Calculated properties

Task: estimate the HSE06 result for tetragonal Ni1 Si1 Ti2 (space group P4/mmm, No. 123) (using the V2NiSi cell parameters).
Answer: computed band gap 0.00 eV

Q: What does HSE06 give for trigonal C4 Nb1 Si2 W1 (space group P3m1, No. 156)?
A: The volume is 11.7 Å³ per atom.

Q: What does HSE12 give for Mg2VO3 (space group C2/m)?
A: The volume is 9.4 Å³ per atom.

Task: estimate the HISS result for orthorhombic Al1 Ga5 N6 (space group Cmmm, No. 65) ((001) plane strained biaxially by -1%).
Answer: computed minimum direct energy gap 3.543 eV

Task: estimate the SCAN+rVV10 result for AgPdSn2 (space group P4/mmm) (remark: doubtful: it includes the strain energy of another functional's geometry).
Answer: formation enthalpy -0.08 eV/atom

Task: estimate the optB88-vdW result for beta-cristobalite SiO2 (space group I-42d) (-2% uniaxial strain along [110]).
Answer: energy difference ΔE with respect to the unstrained lattice 0.687 meV/atom and uniaxial tensile stress (negative in compression) -0.814 GPa

Q: What does PET-MAD-S 1.6 (machine-learned potential) give for orthorhombic As3 Ca1 P1 Pd2 (space group Imm2, No. 44)?
A: The Hill shear modulus is 15.92 GPa, the aggregate Young's modulus Y (VRH) is 44.60 GPa, the largest normal-mode wavenumber at the simulation cell's Brillouin-zone center is 397.9 1/cm, the Hill-averaged Poisson ratio is 0.401, the polycrystalline longitudinal sound velocity is 4.163 km/s and the transverse wave speed c_T in a polycrystalline solid is 1.694 km/s.

Q: What does HSE06 give for CdZn2Te3 (space group C2221)?
A: The computed minimum direct energy gap is 1.925 eV.

Q: What does PBEsol give for KHfO3 (space group C2/m)?
A: The lowest optical-branch frequency at the BZ center (negative for an imaginary mode) is 91.62 1/cm, the orientationally averaged electronic relative permittivity ε_r,∞ is 3.796 and the zero-frequency electronic refractive index (directional average) is 1.948.

Task: estimate the r2SCAN result for tetragonal Cu1 Y3 Zn2 (space group P4/mmm, No. 123).
Answer: 300 K lattice-scattering resistivity in the basal plane 47.66 μΩ·cm, phonon-induced electrical resistivity in the c direction at 300 K 58.21 μΩ·cm, EPC constant λ 0.573 and electronic mean free path ℓ at 300 K 2.935 nm

Q: What does AM05 give for monoclinic Ba1 S3 Sn1 (space group C2/m, No. 12)?
A: The computed band gap is 0.67 eV.

Task: estimate the r2SCAN result for hexagonal Al1 B8 Ta3 (space group P6/mmm, No. 191).
Answer: D(E) averaged from about 0.4 eV below to about 0.4 eV above E_F 0.224 states/eV per atom, Hill shear modulus 164.3 GPa, aggregate Young's modulus Y (VRH) 408.5 GPa, elastic tensor component C11 593.7 GPa, elastic tensor component C12 66.69 GPa and elastic tensor component C13 173.8 GPa

Q: What does GAM give for tetragonal Au4 Ge1 Pd4 (space group I4/mmm, No. 139) (remark: without LO-TO splitting)?
A: The highest-frequency Γ mode without LO–TO splitting is 168 1/cm.

Task: estimate the HSE06 result for rhombohedral Cd4 S6 Se1 Zn3 (space group R3m, No. 160) ((0001) plane strained biaxially by -0.5%).
Answer: volume 23.4 Å³ per atom

Task: estimate the r2SCAN result for cubic Cu1 Ni1 (space group Pm-3m, No. 221).
Answer: crystal density 9.298 g/cm^3, average nearest-neighbor distance ⟨d_NN⟩ 2.420 angstrom, unit-cell parameter a 2.795 angstrom and average of the 8 shortest interatomic distances from the Ni site 2.420 angstrom

Q: What does PET-OMat-S (machine-learned potential) give for Zr4LiZn3 (space group P4/mmm)?
A: The volume is 18.7 Å³ per atom.

Q: What does PET-OMat-S (machine-learned potential) give for Zr3MoCu2 (space group P4/mmm) (remark: without LO-TO splitting)?
A: The highest-frequency Γ mode without LO–TO splitting is 205 1/cm.

Q: What does optPBE-vdW give for orthorhombic Al1 B1 V1 (space group Cmcm, No. 63)?
A: The volume is 11.1 Å³ per atom.

Q: What does HSE06 give for ZrPdGe (space group P-6m2)?
A: The computed band gap is 0.00 eV.

Q: What does PBEsol+U give for cubic Cu3N ((001) plane strained biaxially by +0.75%)?
A: The lowest optical-branch frequency at the BZ center (negative for an imaginary mode) is 94.87 1/cm.

Task: estimate the r2SCAN result for orthorhombic C1 Ge1 Ta3 (space group Cmcm, No. 63).
Answer: lowest optical-branch frequency at the BZ center (negative for an imaginary mode) 86.03 1/cm

Q: What does PET-OMat-S (machine-learned potential) give for tetragonal In3 Nb1 (space group I4/mmm, No. 139) (remark: without LO-TO splitting)?
A: The highest-frequency Γ mode without LO–TO splitting is 162 1/cm.

Q: What does HSE06 give for Ba2TcH7 (space group Cm)?
A: The formation enthalpy is -0.53 eV/atom.

Q: What does SevenNet-0 (machine-learned potential) give for Mg4LiAg2 (space group R-3m)?
A: The volume is 20.7 Å³ per atom.